Calculated properties

Al3GaGeO8 in Cm / DFT-LDA / calculated band gap E<sub>g</sub> 3.40 eV
PbCd<sub>5</sub>Te<sub>3</sub>S<sub>3</sub> in P1, triclinic / PBE0 / calculated band gap E<sub>g</sub> 2.60 eV
Ti<sub>3</sub>Zn<sub>2</sub>Ga in P-3m1, trigonal, lattice fixed to that of Sc<sub>3</sub>Zn<sub>2</sub>Ga / AM05 / calculated band gap E<sub>g</sub> 0.00 eV
Ti<sub>2</sub>MoRu in Fm-3m, cubic / mBEEF / calculated band gap E<sub>g</sub> 0.00 eV
Li<sub>2</sub>GeF<sub>6</sub> in P-31m, trigonal, lattice fixed to that of Li<sub>2</sub>SnF<sub>6</sub> / DD-RSH-CAM / calculated band gap E<sub>g</sub> 13.52 eV
hexagonal-diamond Ge in P63/mmc / HSE / calculated band gap E<sub>g</sub> 0.45 eV
InLi2RbBr5Cl in P1, at 1 GPa / HSE / calculated band gap E<sub>g</sub> 4.25 eV
K<sub>2</sub>CdBr<sub>2</sub>Cl<sub>2</sub> in C2/m, monoclinic, -2.25% biaxial strain in (001), no Poisson relaxation / LAK / calculated band gap E<sub>g</sub> 4.20 eV
Pb<sub>2</sub>SnS<sub>2</sub>Te in P3m1, trigonal / DFT-LDA (remark: doubtful: the gap is so narrow that the bands may be crossed or inverted) / calculated band gap E<sub>g</sub> 0.13 eV
LuMoO<sub>4</sub>Cl in P-1, triclinic, biaxial ε<sub>∥</sub> = +1%, (001) plane / DSH+SOC / calculated band gap E<sub>g</sub> 5.36 eV
In<sub>2</sub>Al<sub>3</sub>As<sub>5</sub> in I-4m2, tetragonal, at p = 4 GPa / r²SCANh / calculated band gap E<sub>g</sub> 2.12 eV
Ba<sub>2</sub>CdSeO<sub>6</sub> in Fm-3m, cubic / MN12-SX / calculated band gap E<sub>g</sub> 2.06 eV
ScGeSbTe<sub>4</sub> in R3m, rhombohedral, biaxial ε<sub>∥</sub> = +3%, (0001) plane / rVV10 / calculated band gap E<sub>g</sub> 0.24 eV
MgBeGeSiAs<sub>4</sub> in I-4, tetragonal / HSE / calculated band gap E<sub>g</sub> 1.50 eV
NiCu<sub>4</sub> in I4/m, tetragonal, biaxial ε<sub>∥</sub> = +1.2%, (001) plane / HSE / calculated band gap E<sub>g</sub> 0.00 eV; vs measured: unstrained Cu0.8Ni0.2 (alloy): band gap 0 eV (metallic, no gap)
BaAg<sub>2</sub>Ga<sub>2</sub> in I4/mmm, tetragonal / GGA-PBEsol / calculated band gap E<sub>g</sub> 0.00 eV
Co2NiSi3P6 in C2, +1.2% biaxial strain in the (010) plane / HSE (remark: doubtful) / calculated band gap E<sub>g</sub> 0.31 eV
alpha-NbPd<sub>3</sub>, biaxial ε<sub>∥</sub> = -0.5%, (110) plane / HSE / calculated band gap E<sub>g</sub> 0.00 eV
V<sub>2</sub>NbSi<sub>2</sub> in P4/mbm, tetragonal / HSE12 / calculated band gap E<sub>g</sub> 0.00 eV
Ni<sub>3</sub>Si in Pm-3m, cubic, +6.75% shear, axes [110] and [001] / HSE12s / calculated band gap E<sub>g</sub> 0.00 eV; vs measured: unstrained Ni3Si (Pm-3m): band gap 0 eV (metallic, no gap)
Co<sub>2</sub>ZrGe<sub>2</sub> in I4/mmm, tetragonal, biaxial ε<sub>∥</sub> = +0.8%, (110) plane / HSE03 / calculated band gap E<sub>g</sub> 0.00 eV
ZnTiIrGa in F-43m, cubic, lattice fixed to that of MgTiIrGa / HSE03 / calculated band gap E<sub>g</sub> 0.50 eV
LaYMgAl in Imm2 / r²SCAN / calculated band gap E<sub>g</sub> 0.00 eV
HfRuIrAl in F-43m / HSE03 / calculated band gap E<sub>g</sub> 0.47 eV